First-principles data

ordered EuS0.25Te0.75 (space group C2/m) was studied in HSE (remark: doubtful), where its calculated band gap equals 0.96 eV. CuAg2KO2 (space group I4/mmm) was studied in DFT-LDA (remark: doubtful: it includes the strain energy of another functional's geometry), where its formation energy equals -0.47 eV/atom. Within r²SCAN, chalcopyrite ZnSiP2 (space group I-42d) (at 10 GPa) is found to have a volume of 17.3 Å³/atom. Within r²SCAN, Heusler GaMnCo2 is found to have a density of states within about 0.2 eV of the Fermi level of 0.682 states/eV per atom, a mean Fermi velocity of 2.324 10⁵ m/s, a spin polarisation near the Fermi level of 13.52 % and a largest spin moment on one atom of 3.007 μB. In experiments on GaMnCo2 (Fm-3m), the ordered moment is 3 μB (L21, for Mn). Within HSE, ordered In0.25Ga0.75P0.5Sb0.5 (space group P-4m2) (-3% biaxial strain parallel to (001), zero out-of-plane strain) is found to have a lowest optical phonon at the zone centre (negative if imaginary) of 48.09 cm⁻¹. Within r²SCAN, NiTiSi4 (space group C2/m) is found to have a volume of 14.6 Å³/atom. ordered Zr0.5Ti0.5PtSi (space group P-4m2) was studied in r²SCAN+D3(BJ), where its volume equals 17.7 Å³/atom. Within GGA-PBEsol, CsCl-type barium telluride (-1.5% biaxial strain parallel to (001), zero out-of-plane strain) (remark: without LO-TO splitting) is found to have a highest zone-center phonon frequency of 80 cm-1. Within GGA-PBEsol, rock-salt zirconium nitride (space group Fm-3m) (+3% strain along [111], no Poisson relaxation) is found to have a phonon-limited resistivity at 300 K of 13.2 μΩ cm. Experiment gives unstrained ZrN (rock-salt, Fm-3m) a resistivity of 13.6 μΩ cm (bulk, approximate). Within HSE03, VRbCl3 (space group P6_3/mmc) (remark: not the ground state; doubtful: it relaxed to a cell whose proportions differ from the given one's by over 8%) is found to have a net magnetic moment of 0.60 μB/atom. Within GGA-PBEsol, rubidium hexafluorotantalate (space group Fm-3m) (remark: doubtful) is found to have a mean electron effective mass of 7.63 m_e. Within PET-OMat-S (machine-learned potential), Au3HfS4 (space group P-43m) is found to have a formation energy of -0.46 eV/atom. Within GGA-PBEsol, titanium orthosilicate (space group I-4) ((001) biaxial strain, ε = +2%) is found to have a lattice constant a of 5.703 Å, a lattice constant c of 7.668 Å, a density of 1.864 g/cm³, a mean distance to the nearest neighbour of 1.661 Å, a shortest distance from O to its first shell of neighbours of 1.632 Å and a longest distance from O to its first shell of neighbours of 1.804 Å. Within GGA-PBEsol, ordered Sc0.5In0.125Al0.375N (space group R3m) is found to have a mean electron effective mass of 0.36 m_e. ZrSiC2 (space group P3m1) was studied in GGA-PBEsol, where its volume equals 13.2 Å³/atom. Within HSE, Ag2Cu3Ni (space group P-3m1) (+1% [0001] uniaxial strain) is found to have a lowest optical phonon at the zone centre (negative if imaginary) of 42.59 cm⁻¹. Within r²SCAN, MgCN2 (space group R-3m) (+2% biaxial strain in the (11-20) plane) is found to have an energy relative to the unstrained cell of 7.659 meV/atom and a mean in-plane stress, positive in tension of 5.798 GPa. CaSrBaF6 (space group Imm2) was studied in r²SCAN+D3(BJ)-ATM, where its static dielectric constant equals 7.7. Within DFT-LDA, GaNi6Nb (space group P4/mmm) is found to have a calculated band gap of 0.00 eV. Within HSE, CuZrGe (space group P-62m) is found to have a calculated band gap of 0.00 eV. La2AlSi2 (space group Immm) was studied in GGA-PBEsol, where its bulk modulus equals 76 GPa. Sc3As2S (space group Immm) ((100) biaxial strain, ε = -3%) was studied in N12-SX (remark: doubtful: the average over energy may be far from the value at the Fermi level itself, and can even change the other way), where its density of states within about 0.2 eV of the Fermi level equals 0.208 states/eV per atom. Within PET-OMat-S (machine-learned potential), ordered PbS0.8Te0.2 (space group R-3m) ((11-20) biaxial strain, ε = +2%) is found to have an energy relative to the unstrained cell of 5.936 meV/atom and a mean in-plane stress, positive in tension of 1.608 GPa. Within PBEsol+D3(BJ), BiAuOTe (space group Cmme) (at 1.5 GPa) is found to have a density of states within about 0.2 eV of the Fermi level of 0.025 states/eV per atom.